DFT results

According to r2SCAN, a 2D form of Ge9S9AsSe8 (two dopants in close proximity) has a density of states within about 0.4 eV of the Fermi energy of 0.013 states/eV per atom.
According to PBEsol, a Zr2MoGe2(100) slab (space group P4/mbm) (slab thickness = 10.2 Å) has a surface formation energy of 2.43 J m⁻².
According to PBEsol, an orthorhombic MnCoGe(001) slab (slab thickness = 10.5 Å) has a calculated bandgap energy of 0.00 eV.
According to HSE06, a slab cut parallel to the (11-20) plane of CoNiCu3 (≈7 Å thick, Co → Ir substitution at the outermost Co sites) has a density of states within about 0.2 eV of the Fermi energy of 0.267 states/eV per atom, a spin polarization around the Fermi energy of -6.20 % and a largest local spin magnetic moment μ_spin of 2.252 Bohr magnetons.
According to SCAN+rVV10, a neutral vacant iridium site (Va(Ir)) in Ti2IrGe2 (space group P4/mnc) (simulation box of 40 atoms) has a density of states within about 0.4 eV of the Fermi energy of 0.666 states/eV per atom.
According to SevenNet-l3i5 (machine-learned potential), a Sc4CS3(100) slab (space group I4/mmm) (slab thickness = 12.6 Å) has a surface formation energy of 0.52 J m⁻².
At the AM05 level, Cs2AgAuF6 (space group I4/mmm) (remark: doubtful: it includes the strain energy of another functional's geometry) shows a ΔHf of -1.75 eV atom⁻¹.
According to PBEsol, a Ra2SrPo3(10-10) slab (space group P-3m1) (slab thickness = 13.1 Å) has a mean nearest-neighbour distance of 3.385 angstrom and a smallest interatomic separation of 3.232 angstrom.
According to PBEsol, the (100) surface of YTiIr2Al (space group I-4m2) (6.0 Å film) has a surface formation energy of 1.77 J m⁻².
According to GAM, TiNi7 (space group P-6m2) has a density of states within about 0.4 eV of the Fermi energy of 1.242 states/eV per atom, a spin polarization around the Fermi energy of -48.00 % and a largest local spin magnetic moment μ_spin of 0.631 Bohr magnetons.
According to MACE-MPA-0 (machine-learned potential), Zr2V2Cu3AgGa8 (space group Fmm2) has a vt (polycrystal) of 2.425 km/s and a θD from elastic constants of 319.6 K.
At the HSE06+D3(BJ) level, a substitutional aluminum impurity at the gallium site (Al(Ga)) (site 4 of 6) in Ga6Te3SeS2 (space group Cm) (1-in-18 replacement) shows a substitution energy of -0.02 eV.
According to r²SCAN+SOC, a LaIrIn2(001) slab (space group Cmcm) (slab thickness = 12.2 Å) has a density of states within about 0.2 eV of the Fermi energy of 0.595 states/eV per atom.
At the SevenNet-0 (machine-learned potential) level, Nb5IrRh4 (space group P4/mmm) shows a ΔHf of -0.40 eV atom⁻¹.
According to MACE-MPA-0 (machine-learned potential), ZnCd3Se8 (space group R-3) has a ΔHf of -0.35 eV atom⁻¹.
According to r²SCAN+rVV10, a substitutional vanadium impurity at the chromium site (site 2 of 2) in CaCr2Se4 (space group P2/m) (1-in-8 replacement) has a total spin magnetic moment of the cell of 23 Bohr magnetons and a largest local spin magnetic moment μ_spin of 3.091 Bohr magnetons.
At the PBEsol level, a BaRh2Zn2(100) slab (space group I4/mmm) (slab thickness = 9.0 Å) shows a work function Φ of 3.66 eV.
At the r²SCAN+rVV10 level, a neutral vacant rhodium site (Va(Rh)) (14-fold site) in CrRh4Ga3 (space group R-3m) (simulation box of 32 atoms) shows a density of states within about 0.4 eV of the Fermi energy of 0.463 states/eV per atom, a spin polarization around the Fermi energy of 45.52 %, a total spin magnetic moment of the cell of 14.29 Bohr magnetons and a largest local spin magnetic moment μ_spin of 3.402 Bohr magnetons.
According to mBEEF, a substitutional bismuth impurity at the antimony site (Bi(Sb)) in Zr5Sb3As (space group P6_3/mcm) (1-in-12 replacement) has a density of states within about 0.4 eV of the Fermi energy of 0.521 states/eV per atom.
At the HSE06@PBE level, a GeSiO4(001) slab (space group P-42_1m) (slab thickness = 16.7 Å) shows an ionisation energy of 7.69 eV.
According to PBEsol, neutral interstitial silver (Ag(i)) in LiAgCl2 (space group P-4m2) (simulation box of 32 atoms) has a calculated widest gap in the density of states around EF of 1.647 eV and a calculated highest occupied to lowest unoccupied eigenvalue gap of 0.000 eV.
According to PBEsol+U, quadruple perovskite CaCu3Mn4O12 (space group Im-3) has a largest local spin magnetic moment μ_spin of 3.152 Bohr magnetons.
According to HISS, a CuCdAlS3(010) slab (space group Cm) (slab thickness = 5.7 Å) has an ionisation energy of 6.38 eV.
According to TM, Cl substituting for O (site 6 of 7) in K3Na3Nb8P5O35 (space group R32) (1 in 35) has a density of states within about 0.4 eV of the Fermi energy of 0.166 states/eV per atom.
At the SevenNet-l3i5 (machine-learned potential) level, a Rh8Cu(110) slab (space group I4/mmm) (slab thickness = 16.9 Å) shows a surface formation energy of 1.96 J m⁻².
According to CHGNet 0.3.0 (machine-learned potential), Pb6SnPTe6 (space group P1) (two dopants in close proximity) has an energy change ΔE on forming the pair from isolated defects of 0.053 eV.
According to r2SCAN, a W2Fe3Si(10-10) slab (space group P6_3/mmc) (slab thickness = 12.2 Å) has a density of states within about 0.2 eV of the Fermi energy of 0.645 states/eV per atom, a spin polarization around the Fermi energy of -7.32 % and a largest local spin magnetic moment μ_spin of 3.149 Bohr magnetons.
At the r2SCAN level, VPd5Au2 (space group I4/mmm) (remark: doubtful: a missing or small moment may come from starting with too little spin, or none) shows a density of states within about 0.4 eV of the Fermi energy of 0.789 states/eV per atom.
According to optPBE-vdW, a neutral vacant selenium site (Va(Se)) (site 1 of 3) in Ti2Mo2S5Se3 (space group P3m1) (36-atom cell, chemical potentials of the pure elements) (remark: doubtful: it includes the strain energy of another functional's geometry) has a formation energy E_f of 2.70 eV.
At the PBEsol level, a substitutional lanthanum impurity at the neptunium site (La(Np)) in NpAl3 (space group Pm-3m) (1-in-8 replacement) (remark: doubtful: the moment doesn't fit the electron count, so bands are partly filled on this k-mesh) shows a total spin magnetic moment of the cell of 4.718 Bohr magnetons and a largest local spin magnetic moment μ_spin of 3.564 Bohr magnetons.
According to PBEsol, a Ca4ZnAl(110) slab (space group P4/mmm) (slab thickness = 13.0 Å) has a work function Φ of 3.04 eV.
According to vdW-DF3-opt1, a slab cut parallel to the (10-10) plane of Ag5Al (~9 Å slab cut parallel to {11-20} of the hexagonal parent structure, with Li occupying the outermost Ag sites) has a work function Φ of 2.99 eV.